formula & space group & case & functional & remark & result \\
\hline
Ti$_4$Co$_7$Ge$_3$Si$_3$ & R3m, no. 160 & neutral Ti vacancy (VTi) (12-fold site), cell size N$_{atoms}$ = 34 & LDA & - & D(E) averaged from about 0.4 eV below to about 0.4 eV above E$_F$ 0.616 states/eV per atom \\
Rh$_7$Co$_2$ & P$\bar{3}$1m, no. 162 & neutral Rh vacancy (VRh) (next to 2 Co and 10 Rh), cell size N$_{atoms}$ = 27 & HSEsol & not the ground state; doubtful: the run may have ended in a false, metastable or unconverged electronic or spin state & D(E) averaged from about 0.4 eV below to about 0.4 eV above E$_F$ 0.730 states/eV per atom; degree of spin polarisation around E$_F$ -17.92 %; net spin magnetization integrated over the cell 29.88 Bohr magnetons \\
Zr3AlS & Cmcm & - & HSE12s+SOC & - & D(E) averaged from about 0.4 eV below to about 0.4 eV above E$_F$ 0.548 states/eV per atom \\
Nb6VAl & Pm-3 & Mo substituting for V, 1 in 4 & r²SCAN-L & - & D(E) averaged from about 0.4 eV below to about 0.4 eV above E$_F$ 1.024 states/eV per atom \\
Sc$_3$Sb$_2$S & P$\bar{3}$m1, no. 164 & neutral Sb vacancy (VSb), cell size N$_{atoms}$ = 24 & HSE06 & - & D(E) averaged from about 0.4 eV below to about 0.4 eV above E$_F$ 0.329 states/eV per atom \\
FeBiO$_4$ & I4$_1$md, no. 109 & - & PBEsol & - & D(E) averaged from about 0.4 eV below to about 0.4 eV above E$_F$ 0.215 states/eV per atom; degree of spin polarisation around E$_F$ -32.74 %; highest spin moment of any atom 2.546 Bohr magnetons \\
Ca$_3$Pt$_4$Zn$_7$ & P$\bar{1}$, no. 2 & substitutional La impurity at the Ca site (LaCa) (18-fold site), sublattice concentration 1/6 & HSE06 & - & D(E) averaged from about 0.4 eV below to about 0.4 eV above E$_F$ 0.336 states/eV per atom \\
Pd$_3$AgCu$_2$ & P4/mmm, no. 123 & - & AM05 & - & D(E) averaged from about 0.4 eV below to about 0.4 eV above E$_F$ 1.092 states/eV per atom \\
Hf$_3$Rh$_2$NiGa$_2$Al & Cm, no. 8 & - & r2SCAN & - & D(E) averaged from about 0.4 eV below to about 0.4 eV above E$_F$ 0.451 states/eV per atom \\
sudovikovite (PtSe$_2$) & - & substitutional Al impurity at the Pt site (AlPt), sublattice concentration 1/9 & rSCAN & - & D(E) averaged from about 0.4 eV below to about 0.4 eV above E$_F$ 0.186 states/eV per atom \\
AlB2-type CrB$_2$ & P6/mmm, no. 191 & substitutional P impurity at the B site (PB), with 12.5% phosphorus & PBEsol & - & D(E) averaged from about 0.4 eV below to about 0.4 eV above E$_F$ 0.677 states/eV per atom; degree of spin polarisation around E$_F$ 39.84 %; net spin magnetization integrated over the cell 6.214 Bohr magnetons; highest spin moment of any atom 1.482 Bohr magnetons \\
Ca$_2$Pt$_4$GaSi$_3$ & C222, no. 21 & substitutional In impurity at the Si site (InSi) (5-fold site), sublattice concentration 1/9 & rev-vdW-DF2 & - & D(E) averaged from about 0.4 eV below to about 0.4 eV above E$_F$ 0.427 states/eV per atom \\
MgSn$_2$ & R32, no. 155 & substitutional In impurity at the Mg site (InMg), sublattice concentration 1/8 & PBEsol & doubtful & D(E) averaged from about 0.4 eV below to about 0.4 eV above E$_F$ 0.436 states/eV per atom \\
AlB$_2$ & P6/mmm, no. 191 & - & optB88-vdW & - & D(E) averaged from about 0.4 eV below to about 0.4 eV above E$_F$ 0.124 states/eV per atom \\
CuIr$_3$In$_8$ & Pm$\bar{3}$m, no. 221 & - & HSE06 & - & D(E) averaged from about 0.4 eV below to about 0.4 eV above E$_F$ 0.398 states/eV per atom; highest Γ-point phonon frequency of the simulation cell 171.7 1/cm; mixing energy relative to IrIn$_2$ and CuIn$_2$ in the Fm$\bar{3}$m structure -9.172 meV/atom \\
Ti5GaSb2 & I4/mcm & - & BEEF-vdW & - & D(E) averaged from about 0.4 eV below to about 0.4 eV above E$_F$ 0.935 states/eV per atom \\
ZrTaC$_2$ & R$\bar{3}$m, no. 166 & neutral C vacancy (VC) (next to 6 Ta), cell size N$_{atoms}$ = 32 & HSE06 & - & D(E) averaged from about 0.4 eV below to about 0.4 eV above E$_F$ 0.221 states/eV per atom \\
ScHfZnIn & P4mm & Hg substituting for Zn, 1 in 8 & HSE06 & - & D(E) averaged from about 0.4 eV below to about 0.4 eV above E$_F$ 0.512 states/eV per atom \\
CaLaPt$_4$ & F$\bar{4}$3m, no. 216 & - & HSE06 & - & D(E) averaged from about 0.4 eV below to about 0.4 eV above E$_F$ 0.510 states/eV per atom \\
1T-TaS$_2$ & P$\bar{3}$m1, no. 164 & substitutional Ge impurity at the Ta site (GeTa), sublattice concentration 1/9 & SG4 & - & D(E) averaged from about 0.4 eV below to about 0.4 eV above E$_F$ 0.389 states/eV per atom \\
B2 CoAl & Pm-3m & - & r2SCAN & - & D(E) averaged from about 0.4 eV below to about 0.4 eV above E$_F$ 0.463 states/eV per atom \\
Ni4Cu3Al7 & Amm2 & Cd substituting for Cu (site 2 of 3), 8.33% Cd & PBEsol & - & D(E) averaged from about 0.4 eV below to about 0.4 eV above E$_F$ 0.282 states/eV per atom \\
MgIr$_2$In & Fm$\bar{3}$m, no. 225 & neutral In vacancy (VIn), cell size N$_{atoms}$ = 32 & LDA & - & D(E) averaged from about 0.4 eV below to about 0.4 eV above E$_F$ 0.653 states/eV per atom \\
YScPt$_2$ & P2$_1$/m, no. 11 & - & HISS & - & D(E) averaged from about 0.4 eV below to about 0.4 eV above E$_F$ 0.420 states/eV per atom \\